Calculated properties

Y3ONS2 [No. 12], O-site C (C_O)
functional: DD-RSH-CAM
remark: further charges may be stable
E(3+/4+) - E_VBM: 1.59 eV
E_CBM - E(3+/4+): 2.22 eV
E(-/3+) - E_VBM: 2.53 eV
E_CBM - E(-/3+): 1.28 eV
E(2-/-) - E_VBM: 3.10 eV
E_CBM - E(2-/-): 0.70 eV

Mg3TeO6 [R3], O vacancy, site 9b at 0.05 0.37 0.28
functional: DD-RSH-CAM
remark: further charges may be stable
E(+/2+) - E_VBM: 3.81 eV
E_CBM - E(+/2+): 3.22 eV
E(0/+) - E_VBM: 4.19 eV
E_CBM - E(0/+): 2.84 eV

V2O5 [No. 62], vanadium-site Ce (Ce_V), on the 4c site with fractional coordinates (0.07, 0.25, 0.11)
functional: HSE
E(0/+) - E_VBM: 1.72 eV
E_CBM - E(0/+): 1.84 eV
E(-/0) - E_VBM: 1.81 eV
E_CBM - E(-/0): 1.75 eV

Ca4AsPO [No. 107], Ca-site Nd (Nd_Ca), 2a (0, 0, 0.35)
functional: r2SCAN with HSE06 band edges
remark: 4f levels left out
E(0/+) - E_VBM: 1.95 eV
E_CBM - E(0/+): 0.08 eV

bixbyite In2O3 [No. 206], Cl interstitial defect (Cl_i)
functional: HSE
remark: further charges may be stable
E(+/3+) - E_VBM: 0.46 eV
E_CBM - E(+/3+): 2.13 eV
E(-/+) - E_VBM: 1.72 eV
E_CBM - E(-/+): 0.88 eV

AgAl3As2Se2 [P-4m2], Sr on Ag's site
functional: r2SCAN with HSE06 band edges
E(0/+) - E_VBM: 2.03 eV
E_CBM - E(0/+): 0.03 eV

SrCuSb [P63/mmc], Sr on Cu's site
functional: HSE
E(0/+) - E_VBM: 0.37 eV
E_CBM - E(0/+): 0.03 eV

Nd(SO4)(OH) [P21/c], Hf on Nd's site
functional: HSE
remark: 4f levels left out
E(-/+) - E_VBM: 5.23 eV
E_CBM - E(-/+): 2.15 eV

FeAs4 [No. 20], As-site Te (Te_As), on the 8c site with fractional coordinates (0.18, 0.19, 0.62)
functional: r2SCAN with HSE06 band edges
E(0/+) - E_VBM: 1.49 eV
E_CBM - E(0/+): 0.01 eV

HfS3 [No. 63], S-site As (As_S), on the 8g position, fractional coordinates 0.2, 0.91, 0.25
functional: r2SCAN+rVV10 with HSE06 band edges
E(2+/3+) - E_VBM: 0.06 eV
E_CBM - E(2+/3+): 1.73 eV
E(+/2+) - E_VBM: 0.34 eV
E_CBM - E(+/2+): 1.45 eV
E(0/+) - E_VBM: 0.80 eV
E_CBM - E(0/+): 0.99 eV

baddeleyite-type HfO2, complex formed by Hf-site Si and O-site N (Si_Hf–N_O)
functional: r²SCAN
remark: some electrons of N_O–Si_Hf(-2) may be the host's own; some electrons of N_O–Si_Hf(-3) may be the host's own
E(3-/2-) - E_VBM: 4.77 eV

HgCd3Te4 [P-43m], Li on Cd's site
functional: r2SCAN+rVV10 with HSE06 band edges
E(-/0) - E_VBM: 0.04 eV
E_CBM - E(-/0): 1.08 eV

4H-SiC, complex formed by a missing C atom and C-site S (v_C–S_C)
functional: HSE
E(2+/3+) - E_VBM: 0.57 eV
E_CBM - E(2+/3+): 2.57 eV
E(+/2+) - E_VBM: 1.50 eV
E_CBM - E(+/2+): 1.64 eV
E(0/+) - E_VBM: 1.68 eV
E_CBM - E(0/+): 1.46 eV

1T-ZrS2, S-site P (P_S)
functional: DD-RSH-CAM
E(-/3+) - E_VBM: 0.96 eV
E_CBM - E(-/3+): 0.94 eV

Ga4BaO7 [No. 31], Ba-site La (La_Ba)
functional: HSE
E(0/+) - E_VBM: 4.55 eV
E_CBM - E(0/+): 0.03 eV

baddeleyite (ZrO2), complex formed by Zr-site Hf and Zr-site Ga (Hf_Zr–Ga_Zr)
functional: r²SCAN
remark: the host may rearrange around Ga_Zr–Hf_Zr(+1)
E(0/+) - E_VBM: -0.06 eV